DFT results

r²SCAN run on ferrobustamite (Ca5FeSi6O18) finished: G = 51 GPa, elastic modulus (E) = 132 GPa
the study of doping limits (r2SCAN+rVV10, against HSE06's band edges) run on silver gallium ditelluride in I-42d finished: n-type doping limit below the conduction band minimum = 0.53 eV, p-type Fermi level limit above Ev = -0.29 eV, lower of the two doping limits, each measured into the gap from its band edge = -0.29 eV